| crystal | system | theory | remark | outward kinetic energy left to the HfO(NH2)(OH) once it has escaped (estimated after a recoil of 12.29 eV) [eV] |
|---|---|---|---|---|
| aminated monoclinic HfO2(001), with 3.8 bridging NH2 and 3.8 bridging OH per nm² | recoil ejection of Hf from the surface, kick along the outward normal to the Hf atom, which has 5 Hf-O and 1 Hf-N bonds to the surface and lies 2.15 Å below the highest atom, 1.06 nm² cell at 0 K | r2SCAN molecular dynamics | not checked against measurements; may be off, as the trajectory didn't conserve energy well | 0.26 |